DFT results

| crystal | case | method | remark | s-projected atomic spin population (PAW sphere) [electrons] | p contribution to the atom's net spin in its projector augmented-wave (PAW) sphere [electrons] | on-site d spin population (PAW sphere) [electrons] |
|---|---|---|---|---|---|---|
| InGaZnO₄ in a low-density amorphous state at 5.53 g/cm³ | Zn atom (neighbours O at 1.82, 1.93 and 2.02 Å; nearest metal Zn at 2.54 Å; 3.91 Å from the defect) at an O vacancy holding one H (charge 0; as H on metal; the missing O was bonded to 3 In and 1 Ga; nearest metals Ga at 1.9 Å, In at 2.6 Å, In at 2.6 Å, In at 3.2 Å and Ga at 3.2 Å) | LAK on r2SCAN geometries | a learned potential made the glass; this form is never the stable one in HSE06 | 0.028 | 0.055 | 0.023 |